DFT results

| crystal | space group | system | theory | minimum W–W nearest-neighbor distance [Å] | d_min(W–Ni) [Å] | d_min(W–Si) [Å] | minimum Ni–Ni nearest-neighbor distance [Å] | d_min(Ni–Si) [Å] | minimum Si–Si nearest-neighbor distance [Å] |
|---|---|---|---|---|---|---|---|---|---|
| cubic nickel disilicide | Fm-3m, No. 225 | W randomly substituted for Ni, 2.9 defects per 100 lattice sites, i.e. 9% of the Ni sublattice | PBEsol | 3.19 | 3.18 | 2.40 | 3.53 | 2.15 | 2.34 |